Simulation summary

## La2RuAlO6 (P4/mmm)
PBEsol results
magnetic moment per atom: 0.04 Bohr magnetons per atom

## CrNbCSi (R3m)
PET-OMat-S (machine-learned potential) results
formation energy from the elements: -0.21 eV atom⁻¹